Simulation summary

Task: estimate the HSE06 result for In replacing Sn (InSn) in rutile tin dioxide (No. 136) (charge +1, spin 1, about C2v symmetry, nucleus: Sn with 6 O at 2.00 to 2.17 Å, 2.17 Å from the atom with the most spin, mean of 2 alike) (remark: the isotropic part lacks core polarization).
Answer: Fermi contact term of the ¹¹⁹Sn hyperfine interaction 59.8 MHz and A_dip(¹¹⁹Sn) (A∥ = A_iso + 2A_dip) 2.29 MHz